crystal, symmetry, method, bulk modulus B0 [GPa]
Cd1 In2 La1 Zn1, I4mm, PBEsol, 67